First-principles data

crystal; space group; theory; calculated VBM–CBM gap [eV]; experiment
As1 Na1; P212121, no. 19; HSE06; 1.14; -
BaSn(PO4)2; C2/m; HSE06; 5.95; optical gap = 3.65 eV (UV absorption edge, UV-Vis absorption)
B2 Ba1 F2 O3; P321, no. 150; r²SCAN; 7.74; -
Ca1 I2 Li2 Te1; I4/mmm, no. 139; an optimally tuned hybrid with spin-orbit coupling; 3.78; -
Nb7 Y1 Zn2; P4/mmm, no. 123; r²SCAN; 0.00; -
F6 Sn1 Ti1; R-3, no. 148; DD-RSH-CAM with spin-orbit coupling; 5.76; -
B1 Be1 La1 O4; P3, no. 143; HSE06; 5.03; -
Ruddlesden–Popper NaYTiO4; P-421m, no. 113; r²SCAN; 3.03; -